Calculated properties

| Compound | Space group | Method | Result |
|---|---|---|---|
| Cs2PbNp3S8 | R3m | r2SCAN+rVV10 | energy offset ΔE to the next same-spin valence band 0.00 eV |
| SrMnPtO₆ | P312, No. 149 | r2SCAN meta-GGA | energy offset ΔE to the next same-spin valence band 0.13 eV |
| Cs2SrTiCl6 | Fm-3m | r2SCAN+U+rVV10 | energy offset ΔE to the next same-spin valence band 0.00 eV |
| Ac₂CuO₄ | I4/mmm, No. 139 | r2SCAN meta-GGA | energy offset ΔE to the next same-spin valence band 0.21 eV |
| GdTmCu2O4 | P-3m1 | r2SCAN meta-GGA | energy offset ΔE to the next same-spin valence band 0.00 eV |
| SrEu(OH)₂Br₂ | Cm, No. 8 | r2SCAN meta-GGA | energy offset ΔE to the next same-spin valence band 0.00 eV |
| Fr2Na2IrO4 | C2/m | r2SCAN meta-GGA | energy offset ΔE to the next same-spin valence band 0.31 eV |
| CaMnSiO4 | Pnma | r2SCAN+U | energy offset ΔE to the next same-spin valence band 0.00 eV |
| CsCeHgBr₆ | P312, No. 149 | r2SCAN+rVV10 | energy offset ΔE to the next same-spin valence band 1.85 eV; separation of the valence-band edges of the two spin channels 1.85 eV |
| NaCr(SO₄)₂ | C2/m, No. 12 | r2SCAN+U | energy offset ΔE to the next same-spin valence band 0.04 eV |
| Mn2NbO3(PO4) | Cm | r2SCAN+U | energy offset ΔE to the next same-spin valence band 0.07 eV |
| FePtPaO₆ | P3̄1c, No. 163 | r2SCAN+U | energy offset ΔE to the next same-spin valence band 0.02 eV |
| Cs₄Pa₃UO₁₂ | Im3̄m, No. 229 | r2SCAN meta-GGA | energy offset ΔE to the next same-spin valence band 1.40 eV; separation of the valence-band edges of the two spin channels 1.38 eV |
| FrCm(SeO4)2 | P-3 | r2SCAN meta-GGA | energy offset ΔE to the next same-spin valence band 0.01 eV |
| Sr₂CeTcO₆ | P2₁/c, No. 14 | r2SCAN meta-GGA | energy offset ΔE to the next same-spin valence band 0.24 eV |
| CsKMoF6 | P-31c | r2SCAN+U | energy offset ΔE to the next same-spin valence band 0.00 eV; separation of the valence-band edges of the two spin channels 2.98 eV |